DFT results

1. AlPoBr (P21/c): HSE06 hybrid DFT calculated band gap 3.06 eV
2. Zn5Ga (Cmmm): r2SCAN meta-GGA colour CIELAB (L*) 93, colour CIELAB (a*) 6, colour CIELAB (b*) 2, colour CIELAB (C*) 6